Calculated properties

[DFT (LDA)] a 4-layer stack of MoSe2 in AbA BcB CbC BcB stacking, sites lettered from the bottom, anions in capitals (remark: not checked against measurements; the LDA lacks long-range dispersion): Eb per interface = 13.35 meV/Å^2
[rev-vdW-DF2] untwisted (0°) bilayer of PtSe2 atop HfS2 under in-plane interlayer translation from AbC AbC to AbC BcA, stacking listed bottom to top, anions in uppercase, layers strained to a common in-plane lattice constant (remark: not checked against measurements; sensitive to the choice of valence shells): interlayer binding energy (in AbC AbC stacking) = 19.14 meV/Å², sliding barrier (out of AbC AbC stacking) = 25.73 meV per unit cell, sliding barrier per area (out of AbC AbC stacking) = 2.214 meV/Å², sliding barrier (out of AbC BcA stacking) = 8.04 meV per unit cell, peak interlayer shear stress (out of AbC AbC stacking) = 473 MPa
[DFT (LDA)] a 5-layer stack of MoS2 in AbA CaC BcB AbA BaB stacking, sites lettered from the bottom, anions in capitals (remark: not checked against measurements; the LDA lacks long-range dispersion): Eb per interface = 12.66 meV/Å^2
[DFT (LDA)] a parallel bilayer of PtSe2 on HfSe2 sliding from AbC AbC to AbC BcA stacking, sites lettered from the bottom, anions in capitals, strained to a common lattice (remark: not checked against measurements; the LDA lacks long-range dispersion): interlayer binding energy (in AbC AbC stacking) = 15.46 meV/Å²
[rev-vdW-DF2] anti-aligned bilayer PtS2 under interlayer sliding (initial stacking AbC AcB, final stacking AbC BaC), stacking order: bottom → top, anions: uppercase (remark: not checked against measurements; sensitive to the choice of valence shells): interlayer BE = 20.73 meV/Å^2, interlayer sliding barrier = 25.22 meV per unit cell, sliding barrier per area ΔE/A = 2.316 meV/Å^2, maximum interlayer shear stress = 576 MPa
[rev-vdW-DF2] AbBcA BaCcB → AbBcA CbAaC sliding pathway of bilayer α-In2Se3 with its four-coordinate sides on the outside, under -4% biaxial strain, stacking listed bottom to top, anions in uppercase (remark: not checked against measurements; a layer's own planes slip at some shifts, so it may keep its form only by symmetry; sensitive to the choice of valence shells): interlayer BE = 17.46 meV/Å^2, maximum interlayer shear stress = 318 MPa
[optB86b-vdW] a parallel bilayer of GaSe-type AlTe on InSe sliding from AbbA BccB to AbbA CaaC stacking, sites lettered from the bottom, anions in capitals, strained to a common lattice (remark: not checked against measurements; sensitive to the choice of valence shells): interlayer binding energy (in AbbA BccB stacking) = 18.84 meV/Å², sliding barrier (out of AbbA BccB stacking) = 19.84 meV per unit cell, sliding barrier per area (out of AbbA BccB stacking) = 1.395 meV/Å², sliding barrier (out of AbbA CaaC stacking) = 18.71 meV per unit cell, peak interlayer shear stress (out of AbbA BccB stacking) = 295 MPa
[DFT (LDA)] an antiparallel bilayer of boron phosphide on MoS2 sliding from AbA Ba to AbA Cb stacking, sites lettered from the bottom, anions in capitals, strained to a common lattice (remark: not checked against measurements; the LDA lacks long-range dispersion): interlayer binding energy (in AbA Cb stacking) = 13.96 meV/Å²
[DFT (LDA)] 4-layer-thick WS2 nanosheet with AbA-CaC-BcB-CbC stacking order, stacking order: bottom → top, anions: uppercase (remark: not checked against measurements; the LDA lacks long-range dispersion): Eb per interface = 12.29 meV/Å^2
[DFT (LDA)] bilayer of MoSSe (S-Mo-Se from the bottom) on WSe2 sliding from AbA BcB to AbA CaC stacking, stacking listed bottom to top, anions in uppercase, layers strained to a common in-plane lattice constant (remark: not checked against measurements; the LDA lacks long-range dispersion): interlayer binding energy (in AbA BcB stacking) = 13.91 meV/Å²
[rev-vdW-DF2] parallel BN bilayer along the Ab Bc → Ab Ca sliding path, under +2% biaxial strain, stacking listed bottom to top, anions in uppercase (remark: not checked against measurements; sensitive to the choice of valence shells): interlayer BE = 19.64 meV/Å^2, interlayer sliding barrier = 4.56 meV per unit cell, sliding barrier per area ΔE/A = 0.804 meV/Å^2, maximum interlayer shear stress = 271 MPa
[optB86b-vdW] a stack of α-In2Se3-type Ga2Se3 (fourfold side down), α-In2Se3-type Ga2Se3 (fourfold side down) and α-In2Se3-type Ga2Se3 (fourfold side up) (bottom to top) in AbBcA BcCaB CbAaC stacking, sites lettered from the bottom, anions in capitals (remark: not checked against measurements; rough, as the gap is nearly or fully closed): Eb per interface = 20.34 meV/Å^2, dipole potential step (upper vacuum relative to lower vacuum) = -825.2 mV, 2D polarization Pz (+z upward, normal to the layers) = -7.306 pC/m